Crystal  Space group  Method  E_f [eV atom⁻¹]
Sc8C4N  R-3m  r2SCAN  -0.81
ordered Hf0.5Ti0.5N  R-3m  PBEsol  -1.87
Gd-Hg compound Gd2Hg  I4/mmm  r2SCAN+rVV10  -0.43
K-Pt-Ga compound KPt3Ga2  P6/mmm  r2SCAN  -0.63
Tl5Ag3(P2S6)2  C2/c  r2SCAN+rVV10  -0.42
Mg2CdS3 (magnesium cadmium sulfide)  Fdd2  r2SCAN  -1.37
Mg2Ge3O8  C2/m  HSEsol  -2.17
Ti4SiC2  Cmcm  r2SCAN  -0.88
BaZnBe2O4  P-62c  r2SCAN  -2.58
Ba7Au4P (barium gold phosphide)  Cm  r2SCAN  -0.76
ordered CdTe0.25Se0.75  I-42m  r2SCAN+rVV10  -0.67
CsNbB2O6  Pmn2_1  HSE06+D3  -2.61
Ti-W compound Ti2W  P-3m1  PBEsol  -0.01
Sr2DyRuO6 (strontium dysprosium ruthenium oxide)  C2/m  r2SCAN+rVV10  -2.80
HoFe2Ge2 (holmium iron germanide)  I4/mmm  r2SCAN  -0.48
KVMoO6 (potassium vanadium molybdenum oxide)  Pnma  HSE06  -2.17
Sc2PtSi (scandium platinum silicide)  Amm2  r2SCAN+rVV10  -1.09
stannite CZGeSe  I-42m  HSE06  -0.49
ZnInGeAs3  Cm  r2SCAN  -0.26
Y2Bi2O  C2/m  r2SCAN+rVV10  -1.86
Sc2Ta2C3  R-3m  r2SCAN  -0.74
Pb7MgSn24Te32 (lead magnesium tin telluride)  R3m  HSEsol  -0.33
Ti3N (titanium nitride)  R-3c  LDA  -1.16
PbHfS3 (lead hafnium sulfide)  Pnma  HSE06+D3  -1.33
CaSc2Te4 (calcium scandium telluride)  R-3m  r2SCAN  -1.52
Ti16Sn3VO40 (titanium tin vanadium oxide)  P1  r2SCAN  -3.04
Ba7CrNb4V4O24  C2  HSE06  -2.90
TlCu2O2 (thallium copper oxide)  Imma  r2SCAN  -0.67
Pb15Zr16SnO48  Imm2  HSE06  -2.53
Ca7Mg4PtO12 (calcium magnesium platinum oxide)  P3m1  PBE0  -2.60
Ti2VC3 (titanium vanadium carbide)  P-3m1  r2SCAN  -0.84
Ga2SnS (gallium tin sulfide)  I-42d  r2SCAN  -0.28